DFT results

According to r2SCAN+rVV10, K3GaSb2 in #72 has an occupied Sb 5s band centre relative to the VBM of -8.16 eV, a Sb 5p PDOS per atom integrated over occupied states of 4.2 and an occupied Sb 5p band centre relative to the VBM of -1.17 eV.

At the DFT (r2SCAN) level, CaAg3In3 in #59 shows a D(E_F) of 0.29 per eV per atom.